dihafnium silicide (Hf₂Si) (space group I4/mcm)
functional: r²SCAN, at 300 K with vibrations
volume at 300 K with vibrations by r2SCAN: 18.66 Å³ per atom

Ca₃P₁₄Si₈ (space group P2₁/c)
functional: HSE06
computed band gap: 1.52 eV

Zr3Co2 (space group C2/m)
functional: r2SCAN
volume: 17.9 Å³/atom

LiNbRb₂S₄ (space group Fddd)
functional: derived from G0W0@HSE06
widening of HSE06's gap by G0W0: 1.13 eV

As₂CuGa₃Te₂ (space group P4̄m2)
functional: HSE06
computed band gap: 0.93 eV

Al₄CoFe₃ (space group P4/mmm), transition: Néel
functional: r2SCAN
energy of disordered spins above the order: 86 meV per spin
share of their size that disordered spins keep: 96 %
change of pressure as the spins disorder: 0.3 GPa

Nb₂Pd₃ (space group I4/mmm)
functional: r2SCAN
volume: 15.9 Å³/atom

BBaNaS₃ (space group P2₁/c)
functional: r²SCAN+rVV10
net magnetic moment: 0.00 μB/atom